{"formula": "CePtZn", "sg": "Pnma", "case": "(001) surface, 7.9 Å film", "xc": "DFT (PBEsol)", "E_surf [J m-2]": 1.51}
{"formula": "As2SbSe6 (110)", "sg": "C2/c", "case": "15.8 Å thick layer", "xc": "r2SCAN meta-GGA", "remark": "doubtful: it includes the strain energy of another functional's geometry", "E_surf [J m-2]": 0.07}